Simulation summary

When the aqueous cleavage of the Si-N bond of Si(OPO(OH)2)(OH)2-NHSiH3 (a cluster model of nitride in phosphoric acid) by H2PO4⁻ (3 additional explicit H₂O, etchant at 1 mol L⁻¹, associative reaction path) is calculated with ωB97M-V/SMD//B3LYP-D4 (remark: this method missed its lab check), the Eel(reactant complex) − Eel(separated reactants) is -98.4 kJ mol⁻¹, the electronic energy of the first transition state (Si-O bond formation) relative to the separated reactants is -75.1 kJ mol⁻¹, the electronic energy of INT (adduct) relative to infinitely separated reactants is -113.7 kJ mol⁻¹, the electronic energy of TS2 (Si-N bond cleavage) relative to the separated reactants is -94.1 kJ mol⁻¹ and the electronic energy of the product complex relative to the isolated reactants is -141.6 kJ mol⁻¹.
We ran ωB97M-V/SMD//B3LYP-D4 on the aqueous cleavage of the Zr-O bond of Zr(OH)F2-OZr(OH)3 (a cluster model of ZrO2) by water (3 further explicit waters, in pure water, hydrolysis) (remark: this method missed its lab check; includes the metal's uptake of water; the metal may hold too few waters; forms with a further bridge, which can be much lower, were left out) and found that its Eel(reactant complex) − Eel(separated reactants) is -153.1 kJ mol⁻¹, its electronic barrier to Zr–O bond scission measured from the separated reactants is -101.6 kJ mol⁻¹ and its electronic energy of the product complex relative to the isolated reactants is -116.7 kJ mol⁻¹.
We ran ωB97M-V/SMD//B3LYP-D4 on the wet-etch scission of the Si-N bond in the silicon oxynitride cluster Si(OSiH₃)(NH₂)₂-NHSiH₃ by HF plus HCl (associative route in 1 M pre-associated etchant with 3 extra explicit solvent waters) (remark: this method missed its lab check) and found that its Eel(reactant complex) − Eel(separated reactants) is -98.5 kJ mol⁻¹, its TS1 electronic energy relative to infinitely separated reactants (Si-F bond forming, 4 H transfers) is -94.0 kJ mol⁻¹, its Eel(INT1, adduct) − Eel(separated reactants) is -185.6 kJ mol⁻¹, its electronic energy of TS2 (Si–O bond formation) relative to separated reactants is -153.9 kJ mol⁻¹, its electronic energy of the adduct intermediate IM2 with respect to the separated reactants is -193.3 kJ mol⁻¹ and its electronic energy change from the separate reactants to transition state 3 (3 hydrogen transfers) is -161.3 kJ mol⁻¹.
When Si(OH)₂F–OSi(OH)₃ + H₃O⁺(aq) (Si–O acid hydrolysis, SiO₂ cluster model) (2 additional explicit H₂O, etchant at 1 mol L⁻¹, associative reaction path) is calculated with ωB97M-V/SMD//B3LYP-D4 (remark: this method missed its lab check; probably too high, as the hydronium must stay beside the bond), the Eel(reactant complex) − Eel(separated reactants) is -50.3 kJ mol⁻¹, the electronic energy of the first transition state (Si-O bond formation) relative to the separated reactants is -17.4 kJ mol⁻¹, the Eel(INT1, adduct) − Eel(separated reactants) is -25.5 kJ mol⁻¹, the electronic energy change from the isolated reactants to transition state 2 (hydrogen transfer) is 15.7 kJ mol⁻¹, the electronic energy of the adduct intermediate IM2 with respect to the separated reactants is 12.4 kJ mol⁻¹ and the electronic energy of TS3 (Si–O bond cleavage and H transfer) relative to separated reactants is 19.4 kJ mol⁻¹.
When the splitting of the B–O bond of B(OH)₂-OSi(OH)₃ (a molecular model of borosilicate glass) on reaction with H₃PO₄ in water (cluster-continuum, 1 added explicit waters, etchant at 1 M, addition–elimination via an adduct) is calculated with ωB97M-V/SMD//B3LYP-D4 (remark: this method missed its lab check), the Eel(reactant complex) − Eel(separated reactants) is -58.2 kJ mol⁻¹, the electronic energy of the first transition state (B-O bond formation) relative to the separated reactants is -25.8 kJ mol⁻¹, the electronic energy of INT (adduct) relative to infinitely separated reactants is -29.2 kJ mol⁻¹, the E_elec(TS2, B–O breaking and H transfer) − E_elec(separated reactants) is -14.2 kJ mol⁻¹ and the electronic energy of the product complex relative to the isolated reactants is -45.6 kJ mol⁻¹.
When aqueous-phase scission of the gallium–oxygen bond in Ga(OH)F(H₂O)-OGa(OH)₂(H₂O) (a molecular model for Ga₂O₃) by H₃PO₄ (3 additional explicit waters, etchant concentration 1 mol/L, via initial coordination of the entering group to the metal) is calculated with ωB97M-V/SMD//B3LYP-D4 (remark: this method missed its lab check; includes the metal's uptake of water; the metal may hold too few waters; forms with a further bridge, which can be much lower, were left out), the Eel(reactant complex) − Eel(separated reactants) is -140.9 kJ mol⁻¹, the electronic energy of the first transition state (Ga-O bond formation) relative to the separated reactants is -114.7 kJ mol⁻¹, the ΔEel of the intermediate vs. separated reactants (scissile bond intact, new non-aqua ligand on the metal) is -161.5 kJ mol⁻¹, the electronic energy of TS2 (Ga-O bond cleavage) relative to the separated reactants is -97.5 kJ mol⁻¹ and the electronic energy of the product complex relative to the isolated reactants is -146.4 kJ mol⁻¹.
We ran ωB97M-V/SMD//B3LYP-D4 on the oxidation of the Si–H bond in the silicon cluster model Si(SiH₃)₃–H by aqueous H₂O₂ (microsolvated by 4 additional H2O, c(etchant) = 1 mol/L, oxidation in multiple steps) (remark: this method missed its lab check) and found that its Eel(reactant complex) − Eel(separated reactants) is -23.0 kJ mol⁻¹, its ΔE_elec of TS1 (Si–O formation, H transfer) vs. separated reactants is 66.5 kJ mol⁻¹, its electronic energy of INT (adduct) relative to infinitely separated reactants is 52.3 kJ mol⁻¹, its Eel(TS2) − Eel(separated reactants) for H-O bond formation and Si-H and O-O bond cleavage is 99.2 kJ mol⁻¹ and its electronic energy of the product complex relative to the isolated reactants is -434.7 kJ mol⁻¹.
We ran ωB97M-V/SMD//B3LYP-D4 on the aqueous cleavage of the Ga-N bond of Ga(OH)₂(H₂O)-NHGa(OH)₂(H₂O) (a cluster model of GaN) by oxalic acid (3 additional explicit waters, etchant concentration 1 mol/L, via initial coordination of the entering group to the metal) (remark: this method missed its lab check; includes the metal's uptake of water; the metal may hold too few waters; forms with a further bridge, which can be much lower, were left out) and found that its Eel(reactant complex) − Eel(separated reactants) is -107.2 kJ mol⁻¹, its ΔE_elec of TS1 (Ga–O formation, H transfer) vs. separated reactants is -100.6 kJ mol⁻¹, its electronic energy of the first intermediate (bond intact, new non-water ligand on the metal) relative to the separated reactants is -120.1 kJ mol⁻¹, its electronic energy of TS2 (Ga–O bond formation) relative to separated reactants is -116.6 kJ mol⁻¹ and its electronic energy of the second reaction intermediate referenced to the free reactants (before bond cleavage, metal bearing a new non-water ligand) is -166.7 kJ mol⁻¹.
We ran ωB97M-V/SMD//B3LYP-D4 on acetolysis of the Si-N bond of the silicon nitride cluster model Si(NHSiH₃)₂F-NHSiH₃ by acetic acid in aqueous solution (3 additional explicit H₂O, etchant at 1 mol L⁻¹, associative reaction path) (remark: this method missed its lab check) and found that its Eel(reactant complex) − Eel(separated reactants) is -33.4 kJ mol⁻¹, its electronic energy of the first transition state (Si-O bond formation) relative to the separated reactants is -8.3 kJ mol⁻¹, its electronic energy of INT (adduct) relative to infinitely separated reactants is -52.4 kJ mol⁻¹, its electronic energy of TS2 (Si-N bond cleavage) relative to the separated reactants is -19.7 kJ mol⁻¹ and its electronic energy of the product complex relative to the isolated reactants is -76.7 kJ mol⁻¹.
When aqueous-phase scission of the silicon–oxygen bond in Si(OH)F₂-OSiH₃ (a molecular model for SiO₂) by H₃PO₄ (no further explicit waters, etchant at 1 mol/L, associative path) is calculated with ωB97M-V/SMD//B3LYP-D4 (remark: this method missed its lab check), the Eel(reactant complex) − Eel(separated reactants) is -39.7 kJ mol⁻¹, the electronic energy of the first transition state (Si-O bond formation) relative to the separated reactants is -29.8 kJ mol⁻¹, the Eel(INT1, adduct) − Eel(separated reactants) is -34.1 kJ mol⁻¹, the electronic energy change from the isolated reactants to transition state 2 (hydrogen transfer) is 2.4 kJ mol⁻¹, the electronic energy of the adduct intermediate IM2 with respect to the separated reactants is -8.5 kJ mol⁻¹ and the electronic energy of TS3 (Si-O bond cleavage) relative to the separated reactants is -6.4 kJ mol⁻¹.
When the aqueous oxidation of the Si-Si bond of Si(NH2)3-SiH3 (a cluster model of silicon-rich nitride) by H2O2 (3 further explicit waters, etchant at 1 mol/L, multistep oxidation) is calculated with ωB97M-V/SMD//B3LYP-D4 (remark: this method missed its lab check), the Eel(reactant complex) − Eel(separated reactants) is -47.4 kJ mol⁻¹, the electronic energy of the first transition state (Si-O bond formation) relative to the separated reactants is -16.1 kJ mol⁻¹, the electronic energy of INT (adduct) relative to infinitely separated reactants is -85.9 kJ mol⁻¹, the electronic energy of the second transition state relative to the separated reactants (Si-O forms, Si-Si breaks and O-O breaks) is -26.4 kJ/mol and the electronic energy of the product complex relative to the isolated reactants is -671.8 kJ mol⁻¹.
When the aqueous cleavage of the Sn-O bond of Sn(CH3)(OH)2-OSn(OH)2CH3 (a cluster model of a tin-oxo resist) by Cl⁻ (3 further explicit waters, etchant at 1 mol/L, a path on which the metal first binds the new group) is calculated with ωB97M-V/SMD//B3LYP-D4 (remark: this method missed its lab check; includes the metal's uptake of water; the metal may hold too few waters; forms with a further bridge, which can be much lower, were left out), the Eel(reactant complex) − Eel(separated reactants) is -78.3 kJ mol⁻¹ and the electronic energy of TS2 (Sn-O bond cleavage) relative to the separated reactants is -65.8 kJ mol⁻¹.
We ran ωB97M-V/SMD//B3LYP-D4 on aqueous-phase scission of the silicon–germanium bond in Si(GeH₃)(OH)₂-GeH₃ (a molecular model for SiGe) by HF (2 additional explicit H₂O, etchant at 1 mol L⁻¹, associative reaction path) (remark: this method missed its lab check) and found that its Eel(reactant complex) − Eel(separated reactants) is -35.6 kJ mol⁻¹, its TS1 electronic energy relative to infinitely separated reactants (Si-F bond forming, 2 H transfers) is -1.2 kJ mol⁻¹, its Eel(INT1, adduct) − Eel(separated reactants) is -10.8 kJ mol⁻¹, its electronic energy of TS2 (Si-Ge bond cleavage) relative to the separated reactants is 3.6 kJ mol⁻¹, its electronic energy change from the isolated reactants to the second intermediate (bond cleaved, center bearing a new group) is -3.7 kJ mol⁻¹ and its electronic energy change from the separate reactants to transition state 3 (2 hydrogen transfers) is 5.4 kJ mol⁻¹.
We ran ωB97M-V/SMD//B3LYP-D4 on Ti-O bond breaking by H2O in the water-solvated TiF₃-OTi(OH)₃ cluster model of TiO₂ (hydrolytic cleavage in neat water with 3 additional explicit waters) (remark: this method missed its lab check; includes the metal's uptake of water; the metal may hold too few waters; forms with a further bridge, which can be much lower, were left out) and found that its Eel(reactant complex) − Eel(separated reactants) is -115.4 kJ mol⁻¹, its electronic barrier to Ti–O bond scission measured from the separated reactants is -64.9 kJ mol⁻¹ and its electronic energy of the product complex relative to the isolated reactants is -75.4 kJ mol⁻¹.